Calculated properties

According to RPBE//rev-vdW-DF2, the reaction Ni(CH2CHCH2)(Cp)* → Ni(Cp)* + CH2CHCH2* on Ni-terminated δ-Ni2Si(100) (axes b < a < c) precovered with 1.9 CH2CHCH2 per nm² (1.05 nm² cell) (remark: the layer rearranges into a higher form than its reference, and a lower one may exist; no saddle was found on the path; it binds differently on the clean surface; the clean surface's value is doubtful) has a peak energy shift ΔE_peak vs. the clean surface (proposed path, gas-referenced energies) of 2.05 eV.
At the RPBE level, molybdenum at the coincidence-lattice interface of iridium (111) with the tantalum-terminated (0001) face of WC-type TaN (one solute atom per 1.02 nm², matched at 16:13 surface cells, rotated by 13.9°, TaN strained by 2.7% and 2.7%) (remark: the same calculation in r2SCAN missed its lab check; an idealized interface, with no sites tried inside the TaN; the conductor would break within itself first) shows a Rice-Wang strengthening energy per solute atom (positive = strengthening, negative = embrittling), solute remaining on the Ir surface of -0.35 eV.
At the DD-RSH-CAM level, a Pb-for-Ga substitution (Pb(Ga)) in gallium phosphide shows a d_NN(Pb–P) at q = +1 of 2.54 angstrom, a Pb dopant offset from the lattice site at q = +1 of 0.07 angstrom, a d_NN(Pb–P) at q = 0 of 2.59 angstrom, a Pb dopant offset from the lattice site at q = 0 of 0.05 angstrom, a d_NN(Pb–P) at q = -1 of 2.66 angstrom and a Pb dopant offset from the lattice site at q = -1 of 0.61 angstrom.
According to DFT (r2SCAN), a Zr-for-Pd substitution (Zr(Pd)) in palladium silicide (space group P6̄2m, #189) (the lowest of the inequivalent sites) has a Bader charge on Zr of 1.72 e, a μ(Zr) of 0 μ_B, a relaxation volume ΔV_rel of 7.4 Å3, a minimum Zr-Pd distance of 2.80 angstrom and a minimum Zr-Si distance of 2.82 angstrom.
At the r²SCAN+rVV10 on rescaled r²SCAN geometries level, Heᵢ migration in Ru₂Al₃ (space group I4/mmm, #139) (remark: not checked against measurements; reaching this path from the most stable site may cost more) shows a migration barrier for 3D diffusion without ZPE correction of 1.21 eV and a 3D diffusion barrier with r2SCAN zero-point correction of 1.19 eV.
According to transition-state theory on r²SCAN+rVV10, an individual P atom on the (110) surface of Cu (remark: this method missed its lab check on barriers) has a site-to-site jump frequency per path along the second-easiest direction at 25 °C of 1.3e-16 s⁻¹, a site-to-site jump frequency per path along the second-easiest direction at 100 °C of 6.9e-11 s⁻¹, a site-to-site jump frequency per path along the second-easiest direction at 250 °C of 0.00023 s⁻¹ and a site-to-site jump frequency per path along the second-easiest direction at 400 °C of 0.96 s⁻¹.
According to rev-vdW-DF2//r²SCAN+rVV10, the removal of one surface atom as GeCl(g) on Ge(110):H (one H per top Ge atom) after 0.7 nm⁻² of the H is displaced by Cl (1.36 nm² cell) (remark: not checked against measurements; an upper bound) has a lowest-energy removal cost among the sites examined, any ligands taken off the surface of 3.89 eV.
At the DD-RSH-CAM level, the Au interstitial (Auᵢ) in InAlP₂ (space group P4̄m2, #115) (remark: a lower state may be missing; a charge may not be stable; this method missed its lab check on levels) shows a 0–0 transition energy for hole capture starting from charge state 0 of 1.72 eV, a lattice relaxation energy for hole capture by the 0 charge state of 0.53 eV, a ⟨ħω⟩ (h⁺ capture, initial q = 0) of 21 meV, a classical nonradiative hole-trapping barrier (defect charge 0 before capture) of 0.67 eV, a free-to-bound emission peak (radiative hole capture, initial q = 0) of 1.19 eV and an emission FWHM at room temperature for hole capture in charge state 0 of 0.40 eV.
According to hybrid DFT (HSE06), an O vacancy defect next to a Si-for-Hf substitution (Vac(O)–Si(Hf)) in monoclinic hafnium oxide (space group P2₁/c, #14) (on the O site with 3 Hf neighbours at a mean 2.08 Å, net spin 1 μB at charge +1 and 0 μB at charge 0, in a metastable form at charge +1) (remark: one charge is never the lowest (negative U); such barriers missed their lab check, and real ones can be far lower) has a classical thermal barrier for electron capture from the 1D configuration-coordinate model, starting charge state +1 of 0.15 eV and a ΔE_b for e⁻ capture (Marcus), initial charge state +1 of 0.12 eV.
According to DFT-PBEsol, a single Na adatom on one-layer MoS₂ (remark: the same calculation in r2SCAN+rVV10 missed its lab check on barriers) has an adatom migration barrier for hopping in the most favorable direction of 0.073 eV.
According to HSE06 ΔSCF on r²SCAN geometries, an O atom (neighbours Ga at 1.81 Å (which has 4 O), Zn at 1.96 Å (5 O), In at 2.11 Å (6 O)) in amorphous multicomponent oxide with In, Ga and Zn cations in a mole ratio of 1:3:6 (defect-free, quenched sample 6) (remark: not checked against measurements; a learned potential made the glass) has an E_B(O 1s) − ⟨E_B(O 1s, defect-free film)⟩ of -0.35 eV.
At the HSE06 ΔSCF on r²SCAN geometries level, F on O's site next to In on Sn's site in α-SnO (space group P4/nmm) (charge 0, atom: F with 3 Sn at 2.32 to 2.36 Å, 1 In at 2.51 Å and 4 O at 2.62 to 2.71 Å, part of the defect) (remark: such values missed their lab check, which had only other elements) shows a F 1s core-level shift with respect to F_O in the +1 charge state of -0.38 eV.
At the DFT (r2SCAN) level, boundary diffusion of Hf in hcp Ru along the (101̄1)[12̄10] symmetric tilt boundary (remark: this method missed its lab check) shows an energy of substitutional Hf relative to the lowest-energy Hf configuration there of 0.00 eV and an energy of the Hf_Ru–V_Ru pair relative to the most stable Hf state there of 1.66 eV.
According to DFT (r2SCAN), a Zn atom (bonded to 5 O at 2.01 to 2.38 Å) in amorphous gallium zinc oxide with an atomic Ga:Zn ratio of 5:1 (defect-free, quenched sample 6) (remark: such values missed their lab check; a learned potential made the glass) has an electric quadrupole interaction constant C_Q(⁶⁷Zn) of 18.5 MHz and a quadrupolar asymmetry parameter η_Q of 0.60.
According to binary-encounter-Bethe (BEB) theory on G0W0 levels//ωB97X-D3(BJ), gaseous NiOF (name: fluorooxonickel) (remark: not checked against measurements) has a σ_ion (total, electron impact, 200 eV) of 5.79 Å², a σ_ion (total, electron impact, 500 eV) of 4.05 Å² and a σ_ion (total, electron impact, 1000 eV) of 2.66 Å².
At the rev-vdW-DF2 level, the reaction Ti(CH3CH(CH3)O)4(g) + 2 SiHCl3(g) → TiSi2(s) + 4 CH3C(CH3)O(g) + 6 HCl(g) (remark: this method missed its lab check, putting depositions too far uphill) shows a reaction energy from total electronic energies of 9.99 eV, a ΔG_rxn (200 °C, each gas at 1 bar) of 4.20 eV, a ΔG_rxn (300 °C, each gas at 1 bar) of 3.15 eV and a ΔG_rxn (400 °C, each gas at 1 bar) of 2.10 eV.